First-principles data

| Formula | Symmetry | System | Method | Remark | Result |
|---|---|---|---|---|---|
| calcium fluoride | Fm-3m, no. 225 | Ti–vacancy pair moving on the Ca sublattice, path: the lowest for long-range travel, charge 0 | DFT-HSE06 | a rival form or path lies close; not checked against measurements | ΔP_min, lowest principal value of the transition-state elastic dipole tensor less the orientational average of the ground-state one (P > 0 for expansion) -3.4 eV; ΔP_2 (ΔP_1 ≤ ΔP_2 ≤ ΔP_3), principal values of the saddle-point elastic dipole minus the orientation-averaged ground-state dipole, positive = expansive 4.5 eV; highest principal value of the activation elastic dipole tensor (saddle point minus orientation-averaged ground state, positive for expansion) 11.8 eV |
| nickel | Fm-3m, no. 225 | isolated 1.8 nm thick (111) slab, 9 atomic layers thick, [1-21] transport direction, T = 300 K | RPBE on rescaled PBEsol geometries | not checked against measurements | width-normalised Sharvin conductance G_Sh/W 34.2 G₀/nm; Sharvin conductance per unit cross section G_Sh/A 1.44 ×10¹⁵ S/m²; bulk-normalized ballistic conductance per area 0.829; σ/σ_bulk (same constant τ) 0.848; relative contribution of the majority spin channel to the total ballistic conductance 33 % |
| wet-etch step in which aqueous F⁻ breaks the Si-O bond of the SiO2 cluster model SiF3-OSi(OH)3 | - | extra explicit waters: 2, etchant: 1 M, mechanism: associative | r2SCAN-D4/SMD//B3LYP-D4 | this method missed its lab check | ΔG of the reactant complex vs. separated reactants (25 °C) -12.0 kJ mol⁻¹; G_rel of the 1st intermediate (adduct, T = 25 °C, referenced to separated reactants) -55.1 kJ mol⁻¹; G(TS2) − ΣG(isolated reactants) for the Si–O bond-forming step at 25 °C -32.0 kJ mol⁻¹; Gibbs free energy of the second intermediate (adduct) relative to the separated reactants at 25 °C -44.1 kJ mol⁻¹; TS3 Gibbs energy vs. free reactants (2 H transfers, 25 °C) -16.7 kJ mol⁻¹; ΔG(INT3, adduct) vs. separated reactants at 25 °C -24.3 kJ mol⁻¹ |
| bixbyite indium sesquioxide | Ia-3, no. 206 | pair made of the In vacancy and Si on the In site (V_In–Si_In), defect charge -2, C1 point symmetry | DFT-r2SCAN | - | ⟨d(Si–O)⟩ over 4 O neighbors of the defect Si 1.666 Å; total spin magnetic moment 0 μ_B |
| wurtzite gallium(III) nitride | - | pair made of Ge on the Ga site and Cd on the Ga site (Ge_Ga–Cd_Ga), charge 0, atom: Cd with 4 N at 2.17 to 2.22 Å, part of the defect | HSE06 ΔSCF on r2SCAN geometries | such values missed their lab check, which had only other elements | Cd 3d core-level shift with respect to Cd_Ga in the -1 charge state 0.48 eV |
| Al8SbAs7 | F-43m, no. 216 | I on the Sb site (I_Sb), alloy with ordered site occupancies | DFT-r2SCAN | - | nearest-neighbour distance d_NN of I (neighbour: Al), charge 0 2.75 Å; displacement of I from the lattice site in charge state 0 0.03 Å |
| monoclinic hafnium dioxide | P21/c, no. 14 | pair made of S on the O site and Nb on the Hf site (S_O–Nb_Hf), charge 0, spin 1/2, on the O site with 3 Hf at a mean 2.08 Å, about C1 symmetry, nucleus: Nb with 6 O at 2.09 to 2.23 Å and 1 S at 2.31 Å, part of the defect and with the most spin | PBEsol on HSE06 geometries | not checked against measurements | ⁹³Nb quadrupole coupling constant e²Qq/h 82.7 MHz |
| extra Sc atom in organosilicate glass (SiCOH) with one methyl group to three Si | - | charge state +2, ground-state site in each structural model, averaged over models | DFT-r2SCAN | this method missed its lab check; the glass is a bond-switching model | nearest-neighbour distance from Sc 2.25 Å |
| the aqueous cleavage of the Si-O bond of SiH2(GeH3)-OH (a cluster model of SiGe) by HF | - | 3 further explicit waters, etchant at 1 mol/L, associative path | LC-ωPBE-D3(BJ)/SMD//B3LYP-D4 | this method missed its lab check | ΔG‡ at 25 °C (maximum rise in G from the reactants or any prior minimum) 57.4 kJ mol⁻¹; log10(k_Eyring/s⁻¹) per bond at 25 °C with 1 mol/L etchant 2.7 |
| bare rutile TiO2(110) | - | etch step *Ti + *OH + HF(g) → *Ti-F + H2O(g) (HF turning OH into H2O; once the site has reacted with 1 HF), 1.15 nm² cell | ωB97M-V//r2SCAN+rVV10 | not checked against measurements; a better way to the gas may need less; no saddle was found; sensitive to the slab's thickness | overall energy barrier, desorption included (largest energy rise from any state to any later state) 1.75 eV |
| OH* decomposition into H* and O* on the Si-terminated (112) surface of the tetragonal polymorph of MoSi2 precovered with 7.3 O atoms per nm² | - | A = 1.24 nm² | RPBE//rev-vdW-DF2 | not checked against measurements; the surface itself rearranges; the layer rearranges into a lower form than its reference; the layer has a lower arrangement that the search missed; may include a further rebuilding of the surface; the products may have a lower form, or attract | surface reaction energy ΔE, each adsorbate in its own cell -0.46 eV |
| the gas-phase oxidative addition Mo(CH2CHCH2)Cp(CO) + CH4 → MoH(CH2CHCH2)(CH3)Cp(CO) | - | - | PBE0-D3(BJ)//ωB97X-D3(BJ) | the same calculation in ωB97M-V missed its lab check on activation energies | ΔH‡ (298 K, singlet path, vs. separated reactants) 26.9 kJ mol⁻¹ |